First-principles data

Formula  Symmetry  System  Method  Remark  Result
CuBiBr2I2  P2/m, No. 10  pressure: 4.5 GPa  r2SCAN+rVV10  doubtful  hole mass (harmonic mean over directions) 0.801 m_e
HfNiSi  F-43m, No. 216  +3% equibiaxial strain in (001), other strain components zero  PBE  -  hole mass (harmonic mean over directions) 0.540 m_e; energy relative to the unstrained cell 29.13 meV/atom; mean in-plane stress, positive in tension 9.118 GPa
GaAlPSb  P3m1  -  r²SCAN  -  hole mass (harmonic mean over directions) 0.190 m_e
SnSi7Ge8  Cm, No. 8  -  PBE  -  hole mass (harmonic mean over directions) 0.115 m_e
InHgAsS3  Cc, No. 9  +1.5% equibiaxial strain in (001), other strain components zero  PBE  -  hole mass (harmonic mean over directions) 0.656 m_e; energy relative to the unstrained cell 1.237 meV/atom; mean in-plane stress, positive in tension 0.580 GPa
Ge5SiN8  Pm, No. 6  -  PBE  doubtful  hole mass (harmonic mean over directions) 8.594 m_e
PbSrHfSnO6  Pmmm, No. 47  pressure: 6 GPa  SCAN  doubtful  hole mass (harmonic mean over directions) 0.615 m_e
YSc2InN4  I-4m2, No. 119  -  PBEsol  -  hole mass (harmonic mean over directions) 0.399 m_e; shear modulus (Hill average) 125.8 GPa; Young's modulus (Hill average) 308.6 GPa; elastic constant C11 337.7 GPa; elastic constant C12 109.8 GPa
Hf2ZrTiO8  Pmm2, No. 25  pressure: 4.5 GPa  PBEsol  -  hole mass (harmonic mean over directions) 1.592 m_e
KNa5S6  Amm2, No. 38  -  LDA  -  hole mass (harmonic mean over directions) 1.028 m_e
Cu2ZnTiSe4  I-42m, No. 121  -  r²SCAN  -  hole mass (harmonic mean over directions) 1.568 m_e
NaKNb2O6  R3, No. 146  -  PBEsol  doubtful  hole mass (harmonic mean over directions) 1.645 m_e
LuScSi2O7  C2  +3% biaxial strain in the (001) plane, other dimensions held  vdW-DF-cx  doubtful  hole mass (harmonic mean over directions) 2.181 m_e
h-BN  -  +1% (0001) biaxial strain  LDA  doubtful  hole mass (harmonic mean over directions) 0.928 m_e
cubic SrZrO3  Pm-3m, No. 221  -  PBE  doubtful  hole mass (harmonic mean over directions) 1.296 m_e
InSe  -  two-dimensional (2D) nanosheet, isotropic in-plane strain of +1.2%  PBE  doubtful  hole mass (harmonic mean over directions) 3.211 m_e
SrCa3Zn2N4  Amm2  +1.5% biaxial strain in the (001) plane  LDA  -  hole mass (harmonic mean over directions) 0.761 m_e
Sc3Al2N5  C2/m  -3% biaxial strain in the (100) plane  PBEsol  doubtful: the gap is so narrow that the bands may be inverted  hole mass (harmonic mean over directions) 0.411 m_e
YHfNO2  Pmma, No. 51  -  PBEsol  -  hole mass (harmonic mean over directions) 0.489 m_e
SI2  P4_2/mnm, No. 136  using the SeI2 cell parameters  rev-vdW-DF2  -  hole mass (harmonic mean over directions) 1.655 m_e; shear modulus (Hill average) 3.55 GPa; Young's modulus (Hill average) 9.09 GPa; elastic constant C11 6.81 GPa; elastic constant C12 5.34 GPa
cubic SrTiO3  -  pressure: 7.5 GPa  PBEsol  doubtful  hole mass (harmonic mean over directions) 1.078 m_e
Ba3SrTe4  Pm-3m  +2% uniaxial strain along [110]  PBE  -  hole mass (harmonic mean over directions) 0.368 m_e
HfSiC2  P6_3mc, No. 186  -  PBEsol  -  hole mass (harmonic mean over directions) 0.376 m_e; shear modulus (Hill average) 56.36 GPa; Young's modulus (Hill average) 152.6 GPa; elastic constant C11 291.3 GPa; elastic constant C12 101.4 GPa
Sn2SSe3  P-3m1  +1% biaxial strain in the (0001) plane, other dimensions held  PBE+D3(BJ)  -  hole mass (harmonic mean over directions) 0.603 m_e; energy relative to the unstrained cell 2.010 meV/atom; mean in-plane stress, positive in tension 1.312 GPa